First-principles data

Crystal & Space group & Case & Theory & Remark & Result \\
\hline
trigonal Y$_2$GaAl$_3$N$_6$ & P3m1 & - & LDA & doubtful & static ε$_r$ 43 \\
cubic Li$_3$Au & Fm$\bar{3}$m & - & PBE+D3(BJ) & - & lowest optical-branch frequency at the BZ center (negative for an imaginary mode) 202.0 cm-1 \\
tetragonal CrMoO$_6$ & P4mm & - & LDA & doubtful: it relaxed to a cell whose proportions differ from the given one's by over 8% & atomic volume 13 Å3/atom \\
tetragonal Ba$_3$CrO$_5$ & I4/mcm & - & PBE+U & - & magnetic moment per atom 0.0 μB per atom \\
trigonal Mo$_4$Cr$_2$TlO$_{17}$ & P$\bar{3}$m1 & - & PBE+U & - & atomic volume 16 Å3/atom \\
Ba2OTe & P3m1 & - & PBE & doubtful & hole conductivity effective mass (directional harmonic mean) 1.321 m_0 \\
monoclinic Ge$_4$SSe$_3$ & Pm & under biaxial strain of -3% in the (001) plane & LDA & - & strain energy 14.76 meV atom⁻¹; average in-plane normal stress (+ tensile, − compressive) -3.670 GPa \\
tetragonal Y$_2$Fe$_2$O$_3$S$_3$ & P$\bar{4}$m2 & - & PW91 & doubtful: it includes the strain energy of another functional's geometry & E$_f$ -1.6 eV per atom \\
Ti & P6/mmm & - & WC & doubtful: it includes the strain energy of another functional's geometry & E − E$_{hcp}$ -12.97 meV atom⁻¹ \\
InBiSb$_4$Se$_6$Te$_3$ & - & sheet, +1.2% equibiaxial in-plane strain & PBE & - & hole conductivity effective mass (directional harmonic mean) 0.597 m_0 \\
tetragonal Cd$_2$TeSe & P$\bar{4}$m2 & - & PET-OMat-S (machine-learned potential) & - & atomic volume 33 Å3/atom \\
skutterudite LaRu$_4$P$_{12}$ & - & +1% strain applied along the [001] axis & r2SCAN & - & DOS within ~0.4 eV of E$_F$ 0.211 states/eV per atom; strain energy 1.261 meV atom⁻¹; uniaxial stress (tension positive) 2.608 GPa \\